First-principles data

Sn₃PO₄F₃ [P1], sulfur incorporated on the oxygen sublattice (1-fold site), 1 out of 12
functional: r2SCAN+rVV10
substitution energy: 3.05 eV

Ti₈N₃O [C2/m], selenium incorporated on the nitrogen sublattice (site 1 of 2), 1 out of 9
functional: DFT (PBEsol)
substitution energy: 3.97 eV

TiTa4Mo5 [P4/mmm], Hf substituting for Ti, 1 in 4
functional: PET-MAD-S 1.6 (machine-learned potential)
substitution energy: 0.16 eV

PbSn₃Se₄ [Cmmm], phosphorus incorporated on the selenium sublattice (next to 1 Pb and 5 Sn), 1 out of 16
functional: DFT (r2SCAN)
remark: doubtful
substitution energy: 1.16 eV